rock-salt MgO with 2 Nb and 6 Li on Mg sites in a 16-formula-unit supercell (lowest arrangement found, stress-free, space group Fmmm) was studied in GGA-PBEsol (remark: not checked against measurements), where its frequency of the lowest optical mode at Γ in the 32-atom cell without LO-TO splitting equals 137 cm^-1 and its max. optical phonon freq. at Γ (32-atom cell, no NAC) equals 763 cm^-1.